First-principles data

| Crystal | Case | Method | Remark | Transition level above valence band of monoclinic HfO2 (+1/0) [eV] | Transition level above valence band of monoclinic HfO2 (0/-1) [eV] |
|---|---|---|---|---|---|
| O vacancy next to 2 substitutional Al on 2 Hf sites near the amorphous SiO2/monoclinic HfO2(001) interface | z = 0.2 Å into m-HfO2, with z = 0 at interface 1 | r2SCAN meta-GGA | one site in one model; a nearby site is lower; a lower state of another sort isn't counted; the same calculation in HSE06 missed its lab check | 0.45 | 3.22 |